gas-phase reaction Al(C2H5)2(CH3) → AlH(C2H5)(CH3) + C2H4 / CCSD(T)//PBE0-D3(BJ) (remark: the same calculation in ωB97M-V missed its lab check) / molar reaction enthalpy at 298 K 115.0 kJ mol⁻¹
amorphous In-Ga-Zn oxide (In:Ga:Zn = 2:3:1), O atom (bonded to 1 In, 2 Ga and 1 Zn; 3.40 Å from the defect) at interstitial H (charge +1; as a hydroxyl; nearest metals Ga at 2.6 Å, In at 2.6 Å, Ga at 2.7 Å, In at 2.8 Å and In at 3.0 Å) / LAK on r2SCAN geometries (remark: such values missed their lab check; a learned potential made the glass) / ¹⁷O quadrupole coupling constant (C_Q) 3.21 MHz
the reaction CHCCH* → CHC* + CH* on Ni/Si-terminated NiSi(111) precovered with 10.4 Si per nm², 1.16 nm² cell / optB88-vdW//rev-vdW-DF2 (remark: not checked against measurements; the surface itself rearranges) / reaction energy with each species adsorbed separately -0.07 eV
freestanding Ga2O3 membrane with (-201) faces and 6 cation layers, taken from the β polymorph (C2/m), indexed on a 12.2 × 3.0 × 5.8 Å cell, 2×1 cell, with 1 × (O replaced by 2 F) on each face per 45 Å² cell / r2SCAN+rVV10 (remark: not checked against measurements; the k-mesh can miss a band edge) / ionization energy averaged over both surfaces 9.31 eV / electron affinity averaged over both surfaces 6.31 eV / calculated band-gap energy (counting any surface states) 3.00 eV
Sn at the Σ7 (21-30)[0001] STGB of Ru (hcp), substitutional at Ru site, 1.64 solute atoms/nm² / r2SCAN / closest Sn-Ru approach 2.71 Å / net Bader charge of the Sn solute atom 0.60 e / additional expansion perpendicular to the boundary plane vs. the clean boundary 0.08 Å
gallium nitride (GaN), gallium–nitrogen divacancy (VGa–VN), charge +2, spin 1, about Cs symmetry, nucleus: N with 4 Ga at 1.94 to 1.95 Å, 3.0 Å from the atom with the most spin, mean of 2 alike / PBEsol on HSE06 geometries / a_iso(¹⁴N) 1.43 MHz / ¹⁴N anisotropic hyperfine constant b (A∥ = a + 2b) 1.21 MHz / quadrupolar coupling constant C_Q for nitrogen-14 -0.10 MHz / local spin population from Voronoi analysis 0.045 electrons
isolated neutral Br–Pb atom pair, zero of energy at infinitely separated atoms, lowest electronic state obtained / scalar-relativistic MP2 (remark: not checked against measurements) / interaction potential at an internuclear distance of 0.5 Å 3416.0 eV / interaction potential at an internuclear distance of 0.6 Å 1845.8 eV / interaction potential at an internuclear distance of 0.7 Å 1080.2 eV / interaction potential at an internuclear distance of 0.8 Å 657.7 eV / interaction potential at an internuclear distance of 0.9 Å 406.1 eV / interaction potential at an internuclear distance of 1 Å 254.9 eV
SiO2/4H-SiC(1-100), Si atom (bonded to 4 O at 1.61 to 1.62 Å; 4.6 Å into the amorphous SiO2 from the interface) in a stack / r2SCAN ΔSCF on HSE06 geometries (remark: atoms' shifts narrowly missed their lab check; one small model of the interface; the frozen core made Si's shifts 12% too large in test molecules; includes this model's interface dipole) / core-level shift (CLS) of Si 2p from its mean binding energy at interior sites of the 4H-SiC 2.55 eV
the aqueous cleavage of the Ti-O bond of Ti(OH)3-OTi(OH)3 (a cluster model of TiO2) by HBr, 3 further explicit waters, etchant at 1 mol/L, its parts already together, a path on which the metal first binds the new group / PBE0-D3(BJ)/SMD//B3LYP-D4 (remark: this method missed its lab check; the change with temperature is unreliable; the metal has fewer neighbors than in many solids, so may react far more easily than its film; the metal may hold too few waters; ωB97M-V's barriers on metals are below measured ones; forms with a further bridge, which can be much lower, were left out) / log10 k (Eyring, per bond, k in s⁻¹, 80 °C, 1 M preassociated etchant) 4.3
the aqueous cleavage of the Si-N bond of SiH-NH at a corner of the cage Si4(NH)6, whose other corners bear H (a cluster model of silicon nitride) by HF2⁻, 3 further explicit waters, etchant at 1 mol/L, associative path / PBE0-D3(BJ)/SMD//B3LYP-D4 (remark: this method missed its lab check; ωB97M-V's Si-N barriers are far below those from measured etch rates) / activation free energy at 25 °C (largest rise from the reactants or any earlier minimum) 35.9 kJ mol⁻¹ / log10 of the pseudo-first-order Eyring rate constant per bond in s⁻¹ at 25 °C and 1 mol/L etchant 6.5
a-InGaZnO4 at a low density of 4.75 g/cm³, In atom (bonded to 4 O at 2.02 to 2.09 Å), defect-free quenched configuration #7 / HSE06 on r2SCAN geometries (remark: such values missed their lab check, which had only other elements; a learned potential made the glass) / C_Q (e²qQ/h) of ¹¹⁵In 387 MHz
aluminum nitride (AlN), Ge at the N position (GeN), charge +1, spin 1, about Cs symmetry, nucleus: Al with 3 N at 1.84 to 1.87 Å and 1 Ge at 2.32 Å, 2.32 Å from the atom with the most spin, mean of 2 alike / r2SCAN on HSE06 geometries / ²⁷Al nuclear quadrupole coupling constant (NQCC) 9.46 MHz / local spin population from Voronoi analysis 0.118 electrons
titanium disilicide (TiSi2) (No. 70), Ag interstitial defect (Ag_{i}) / optB86b-vdW on r2SCAN geometries (remark: not checked against measurements) / heat of solution of Ag from bulk silver 4.09 eV
bcc tungsten (100) surface beneath a thin WO3 film quenched from the melt, film areal density 45×10¹⁴ cm⁻², averaged over 2 structural models, A = 161 Å² / LAK + Boltzmann transport (remark: the same calculation in r2SCAN missed its lab check; a learned potential made the layer; the bare face reconstructs in this cell; a lower electronic state was found but not used) / 1 − p, with p the Fuchs specularity parameter (0 for specular reflection) 0.818 / (ρ_film − ρ_0)·t/2 for a thick film with two identical surfaces 18.75 μΩ cm nm
gas-phase dissociative ionization e⁻ + Ru(CNMe) → Ru + CNMe⁺ + 2 e⁻, CNMe: methyl isocyanide / CCSD(T)//ωB97X-D3(BJ) (remark: not checked against measurements; some of this molecule's thresholds have a large triples correction; an atom's spin-orbit lowering may be too small) / thermochemical reaction threshold ΔE(0 K) 13.02 eV
glassy Sc2O3, reaction Sc-O + H2O → Sc-OH + H-O of one molecule with one Sc-O bond, arithmetic mean across 2 typical bonds / PBE0-D3(BJ) on r2SCAN+rVV10 geometries (remark: barely checked against measurements; a learned potential made the glass; probably about 0.2 eV too low, to judge by coupled cluster on molecules; the search is unsure in glasses with a metal; many such bonds gave no path; the molecule may have easier ways to react; at some sites the attacked bond doesn't fully break; at some sites a higher saddle may lie on the way) / TS energy (relative to the isolated molecule and bare glass) 1.59 eV
polar o-HfO2 with 12.5% of the cations replaced by B and 3.12% of the O sites left vacant as compensation, stress-free, one Hf28B4O62 SQS, monodomain, 1 = long axis, 3 = polarization direction with fluorite as the nonpolar reference / LDA (remark: not checked against measurements) / piezoelectric charge coefficient (d33) -1.4 pm/V / piezoelectric charge coefficient (d31) -2.0 pm/V / piezoelectric charge coefficient (d32) -1.1 pm/V / piezoelectric charge coefficient (d15) -2.3 pm/V / piezoelectric charge coefficient (d24) 5.3 pm/V / clamped-film piezoelectric coefficient d33,f along c -2.39 pm/V
Rh(acac) adsorbed on Rh(111), acac: acetylacetonate / optB88-vdW//rev-vdW-DF2 (remark: the same calculation in rev-vdW-DF2 missed its lab check) / formation energy referenced to solid Rh and gas-phase CH4, H2O and H2 5.25 eV
gaseous CoOI2, name: diiodooxocobalt / ωB97X-D3(BJ) (remark: a ground state's spin is unsure) / cobalt–oxygen distance 1.628 Å / Co–I distance (center to ligand) 2.586 Å / θ(I–Co–I) 77 deg / ∠I–Co–O 142 deg
SiOCH model surface of methylated a-SiO2 (2.8 Si-CH3/nm², 1.4 OH/nm²), reaction OH* + CF3C2H4SH → C3H4F3S* + H2O, 1.45 nm² supercell, gas pressure 10 Pa / transition-state theory on rev-vdW-DF2//r2SCAN+rVV10 (remark: not checked against measurements; one patch of a glass that a learned potential made; the slab may have a lower form) / Arrhenius desorption energy E_des of the gaseous product, T = 250 °C 0.21 eV / log10[k_des(product) (s⁻¹)] at 250 °C 12.3
isolated slab with 6 metal-atom layers built from bulk ferroelectric Pca21 HfO2 in the (001) orientation, polar axis ∥ c, biaxial strain ε = +3%, 1 × (OH⁻ on the +P face, H⁺ on the −P face) added per 28 Å² surface cell / one-shot HSE06 on r2SCAN+rVV10 orbitals and geometries (remark: not checked against measurements; sensitive to the arrangement of H; the k-mesh can miss a band edge) / IP of the P+ surface 7.60 eV / ionization energy (IE) at the face with negative polarization charge 7.06 eV / E_vac − E_CBM at the positive polar face 2.46 eV / χ (P⁻ surface) 1.93 eV / calculated band-gap energy (counting any surface states) 5.13 eV
TaF4 adsorbed on Si-terminated TaSi2(10-12) / RPBE//rev-vdW-DF2 (remark: the same calculation in rev-vdW-DF2 missed its lab check on binding energies) / adsorption free energy in the harmonic approximation at 200 °C and 10 Pa -0.12 eV / adsorption free energy in the harmonic approximation at 300 °C and 10 Pa 0.15 eV / adsorption free energy in the harmonic approximation at 400 °C and 10 Pa 0.42 eV
overlayer of CHC species on the ScSi(010) slab terminated by both Sc and Si atoms (bulk axes c < a < b), surface cell area 1.16 nm² / rev-vdW-DF2 (remark: not checked against measurements; the surface itself rearranges) / integral formation energy per adsorbate at 7.7 nm⁻², CH4(g)/H2(g) references 3.43 eV
Al in place of one Sc atom 0.2 Å below the Al/Sc-terminated Al3Sc(111) surface / BEEF-vdW on rescaled rev-vdW-DF2 geometries (remark: the same calculation in rev-vdW-DF2 missed its lab check on pure metals) / ΔE_sub (Al from Al(s), Sc to Sc(s)) 1.75 eV / E_seg (vs. equivalent site 4.9 Å deep, negative when this site is preferred) -0.84 eV
ditantalum silicide (Ta2Si) (No. 140), Ta self-interstitial (Ta_{i}), interstitial void site, not a split interstitial, lowest-energy configuration found / r2SCAN + dilute-defect thermodynamics with r2SCAN vibrations (remark: not checked against measurements) / lg c_d at thermal equilibrium, 400 °C, stoichiometric material, c_d per lattice site -58.2 / log10 c_eq (per lattice site) at 400 °C, Si-rich by 0.2 at.% -63.7 / log10 c_eq (per lattice site) at 400 °C, Ta-rich by 0.2 at.% -50.8
interface between N-terminated rocksalt TaN(111) and fcc Ir(111), layers listed bottom to top, 3:4 commensurate supercell, up to 0.5% strain, close-packed directions misaligned by 30° between successive crystals / r2SCAN (remark: an idealized interface) / net Bader charge per unit area on the bottom TaN layer -2.1 e/nm² / net sheet charge density of the upper Ir (Bader partitioning) 2.1 e/nm²
zinc oxide (ZnO), F–vacancy complex (FO–VZn), charge +1, spin 1, about Cs symmetry, nucleus: Zn with 4 O at 1.94 to 2.01 Å, 2.01 Å from the atom with the most spin, mean of 2 alike, the higher in isotropic coupling's size of 2 such / r2SCAN on HSE06 geometries / ⁶⁷Zn quadrupolar coupling constant C_Q 13.2 MHz / local spin population from Voronoi analysis 0.013 electrons
gaseous Hf(NMe2)3(dmp), dmp: 3-dimethylaminopropyl / PBE0-D3(BJ) / r_min(Hf–N), centre to ligand 2.041 Å / longest Hf-N bond length, centre to ligand 2.565 Å / Hf-L bond length (L bound through C) 2.265 Å / q_IAO of the central Hf 1.34 e / atoms-in-molecules (AIM) charge of the central Hf atom 2.42 e
single O2 molecule in an interstitial position in amorphous 1:2 In-Zn oxide, at a site beside a void where it rests at charge 0 as a triplet O2 molecule, with O bonded to In at 2.52 Å, In at 2.55 Å, and O bonded to Zn at 2.49 Å / DD-PBE0 (remark: a learned potential made the glass; not checked against measurements, and a related check on crystals missed; one site in one model; includes a lasting rearrangement of the glass) / effective correlation energy U 0.07 eV
Mo(111) with adsorbed H2 / detailed balance with unit sticking on rev-vdW-DF2 (remark: this method missed its lab check on binding energies) / lg(k_des/s⁻¹) at T = 200 °C 12.4 / lg(k_des/s⁻¹) at T = 300 °C 12.8 / lg(k_des/s⁻¹) at T = 400 °C 13.0
polar o-HfO2 with 9.38% of the cations replaced by Ba and 4.69% of the O sites left vacant as compensation, stress-free, one Hf29Ba3O61 SQS, monodomain, 1 = long axis, 3 = polarization direction with fluorite as the nonpolar reference / LDA (remark: not checked against measurements; a more distorted form of the stress-free polar phase is lower) / C11 339 GPa / C22 316 GPa / C33 312 GPa / C23 109 GPa / C13 114 GPa / C12 136 GPa
isolated Ru(ads) at step B (triangular microfacet) of Ir(111) / r2SCAN+rVV10 (remark: functionals disagree on its spin) / energy at the lower step edge relative to the terrace -1.041 eV